Computed values

We ran r2SCAN meta-GGA on W on Ga's site in GaAl3P4 (space group P-43m) (an ordered alloy) (remark: this charge state isn't settled) and found that its nearest-neighbour W–P distance, charge state 0 is 2.38 Å and its W off-site displacement, q = 0 is 0.01 Å.